- Ir (iridium) [Fm$\bar{3}$m], F$_{\mathrm{i}}$ migration, F$_2$ atmosphere at 1 bar, treated as a dilute solid solution with no compound precipitation: r2SCAN+rVV10 + harmonic transition-state theory on rescaled r2SCAN geometries and vibrations (remark: not checked against measurements) log10 permeability in atoms/(m·s) at 100 °C -58.4, log10 permeability in atoms/(m·s) at 400 °C -24.2, log10 permeability in atoms/(m·s) at 800 °C -8.2
- Co (cobalt) [P6$_3$/mmc], H$_{\mathrm{i}}$ migration, ferromagnetic, no tunneling, in the fastest direction, nearly isotropic, under 1 bar of H2, as if the solution stayed dilute and no compound formed: RPBE + harmonic transition-state theory (remark: this method missed its lab check on activation energies) log10 permeability in atoms/(m·s) at 100 °C 9.0, log10 permeability in atoms/(m·s) at 400 °C 13.7, log10 permeability in atoms/(m·s) at 800 °C 15.8
- Ti (titanium) [P6$_3$/mmc], H$_{\mathrm{i}}$ migration, without tunneling correction, along the fastest diffusion direction, weak anisotropy, p(H$_2$) = 1 bar, dilute-solution approximation, compound formation ignored: PBEsol + harmonic transition-state theory on rescaled r2SCAN geometries and vibrations (remark: the same calculation in r2SCAN missed its lab check on activation energies; beyond the dilute limit, so only a formal value) log10 permeability in atoms/(m·s) at 100 °C 19.4, log10 permeability in atoms/(m·s) at 400 °C 19.4, log10 permeability in atoms/(m·s) at 800 °C 19.4
- ZrN (zirconium nitride) [Fm$\bar{3}$m], Cl$_{\mathrm{i}}$ migration, at rest Cl takes a site of N and pushes that atom out, under 1 bar of Cl2, as if the solution stayed dilute and no compound formed: RPBE + harmonic transition-state theory on rescaled r2SCAN geometries and vibrations (remark: not checked against measurements; the small cell strains the interstitial, raising its energy; the small cell strains the saddle, raising its energy) log10 permeability in atoms/(m·s) at 100 °C -99.1, log10 permeability in atoms/(m·s) at 400 °C -47.2, log10 permeability in atoms/(m·s) at 800 °C -23.0
- TaN (tantalum nitride) [P$\bar{6}$m2], C$_{\mathrm{i}}$ migration, at rest C takes a site of N and pushes that atom out, in the fastest direction, within the (001) plane, under 1 bar each of CH4 and H2, as if the solution stayed dilute and no compound formed: r2SCAN + harmonic transition-state theory (remark: not checked against measurements; a lower path may have been missed) log10 permeability in atoms/(m·s) at 100 °C -102.0, log10 permeability in atoms/(m·s) at 400 °C -44.0, log10 permeability in atoms/(m·s) at 800 °C -16.8
- WN (tungsten mononitride) [Pm$\bar{3}$m], F$_{\mathrm{i}}$ migration, at rest F takes a site of N and pushes that atom out, under 1 bar of F2, as if the solution stayed dilute and no compound formed: RPBE + harmonic transition-state theory on rescaled r2SCAN geometries and vibrations (remark: not checked against measurements; the lowest interstitial has a host atom off its site, which may take a high barrier to reach; in the undisturbed crystal it would dissolve less, bind to vacancies much more strongly and perhaps move faster; a lower path may have been missed; reaching this path from the most stable site may cost more; beyond the dilute limit, so only a formal value) log10 permeability in atoms/(m·s) at 100 °C -35.4, log10 permeability in atoms/(m·s) at 400 °C -11.7
- Al$_3$Ru$_2$ [I4/mmm], F$_{\mathrm{i}}$ migration, direction of highest diffusivity, in the (001) plane, exposed to F$_2$ at 1 bar, treated as a dilute solid solution with no compound precipitation: r2SCAN + harmonic transition-state theory (remark: not checked against measurements; the barrier differs much at the rougher settings that chose the path) log10 permeability in atoms/(m·s) at 800 °C 16.4
- TaC (tantalum carbide) [Fm$\bar{3}$m], Cl$_{\mathrm{i}}$ migration, at rest Cl takes a site of C and pushes that atom out, under 1 bar of Cl2, as if the solution stayed dilute and no compound formed: r2SCAN + harmonic transition-state theory (remark: not checked against measurements; the small cell strains the interstitial, raising its energy; the small cell strains the saddle, raising its energy; a lower path may have been missed) log10 permeability in atoms/(m·s) at 100 °C -141.9, log10 permeability in atoms/(m·s) at 400 °C -70.9, log10 permeability in atoms/(m·s) at 800 °C -37.9
- Cu (copper) [Fm$\bar{3}$m], He$_{\mathrm{i}}$ migration, exposed to helium at 1 bar, assuming the solute remains dilute and no compound precipitates: r2SCAN+rVV10 + harmonic transition-state theory on rescaled r2SCAN geometries and vibrations (remark: not checked against measurements; rough, as the barrier is comparable to kT) log10 permeability in atoms/(m·s) at 100 °C -42.6, log10 permeability in atoms/(m·s) at 400 °C -16.2, log10 permeability in atoms/(m·s) at 800 °C -3.9
- Ag (silver) [Fm$\bar{3}$m], F$_{\mathrm{i}}$ migration, F$_2$ atmosphere at 1 bar, treated as a dilute solid solution with no compound precipitation: r2SCAN + harmonic transition-state theory (remark: not checked against measurements; beyond the dilute limit, so only a formal value) log10 permeability in atoms/(m·s) at 100 °C 30.8, log10 permeability in atoms/(m·s) at 400 °C 25.2, log10 permeability in atoms/(m·s) at 800 °C 22.7
- TiAl$_3$ (titanium trialuminide) [I4/mmm], F$_{\mathrm{i}}$ migration, direction of highest diffusivity, in the (001) plane, exposed to F$_2$ at 1 bar, treated as a dilute solid solution with no compound precipitation: PBEsol + harmonic transition-state theory on rescaled r2SCAN geometries and vibrations (remark: not checked against measurements; beyond the dilute limit, so only a formal value) log10 permeability in atoms/(m·s) at 100 °C 32.5, log10 permeability in atoms/(m·s) at 400 °C 26.1, log10 permeability in atoms/(m·s) at 800 °C 23.2
- Rh (rhodium) [Fm$\bar{3}$m], Br$_{\mathrm{i}}$ migration, exposed to HBr and H$_2$ at 1 bar each, extrapolated from infinite dilution, ignoring compound formation: RPBE + harmonic transition-state theory on rescaled r2SCAN geometries and vibrations (remark: not checked against measurements; the small cell strains the interstitial, raising its energy; the small cell strains the saddle, raising its energy) log10 permeability in atoms/(m·s) at 100 °C -98.3, log10 permeability in atoms/(m·s) at 400 °C -46.8, log10 permeability in atoms/(m·s) at 800 °C -22.8
- Ni3Si [Pm-3m], O migration by the interstitial mechanism, under 1 bar of O2, as if the solution stayed dilute and no compound formed: r2SCAN+rVV10 + harmonic transition-state theory on rescaled r2SCAN geometries and vibrations (remark: not checked against measurements) log10 permeability in atoms/(m·s) at 100 °C -7.5, log10 permeability in atoms/(m·s) at 400 °C 3.9, log10 permeability in atoms/(m·s) at 800 °C 9.2
- WSi2 [I4/mmm], B migration by the interstitial mechanism, in the fastest direction, along [001], under 1 bar each of B2H6 and H2, as if the solution stayed dilute and no compound formed: PBEsol + harmonic transition-state theory on rescaled r2SCAN geometries and vibrations (remark: not checked against measurements) log10 permeability in atoms/(m·s) at 100 °C -31.6, log10 permeability in atoms/(m·s) at 400 °C -5.1, log10 permeability in atoms/(m·s) at 800 °C 7.2
- Ru (ruthenium) [P6$_3$/mmc], F$_{\mathrm{i}}$ migration, parallel to [001], where diffusion is fastest, HF and H$_2$ partial pressures of 1 bar each, dilute-solution approximation, ignoring compound formation: r2SCAN+rVV10 + harmonic transition-state theory on rescaled r2SCAN geometries and vibrations (remark: not checked against measurements; reaching this path from the most stable site may cost more) log10 permeability in atoms/(m·s) at 100 °C -70.0, log10 permeability in atoms/(m·s) at 400 °C -31.1, log10 permeability in atoms/(m·s) at 800 °C -13.0
- AlCTi$_2$ [P6$_3$/mmc], O$_{\mathrm{i}}$ migration, in the (001) plane, along the fastest direction, H$_2$O and H$_2$ at 1 bar each, hypothetical dilute solid solution with no compound phases: PBEsol + harmonic transition-state theory on rescaled r2SCAN geometries and vibrations (remark: not checked against measurements; one saddle of the network is mostly a move of host atoms, with an assumed prefactor; reaching this path from the most stable site may cost more; beyond the dilute limit, so only a formal value) log10 permeability in atoms/(m·s) at 100 °C 22.6, log10 permeability in atoms/(m·s) at 400 °C 21.6, log10 permeability in atoms/(m·s) at 800 °C 21.3